Simulation summary

DFT (PBEsol) predicts that the cesium potassium sodium hydride CsK2Na2H5 in C2/m, #12 has a m_e* of 0.59 mₑ.